At the r2SCAN level, TiNb2Sn [P42/mmc] shows a formation energy of -0.25 eV atom⁻¹.